Si(111) with one chemisorbed chlorine atom on every atop site, recoil ejection of SiCl from the surface, COM kick to SiCl along the outward normal, E_recoil = 8.435 eV, 3 Si-Si bonds to slab, group's Si at depth 2.06 Å from topmost atom, A_cell = 1.15 nm², T = 0 K, one run by r2SCAN molecular dynamics -> magnetic moment summed over the atomic spheres of the SiCl at 140.08 fs 0.24 Bohr magnetons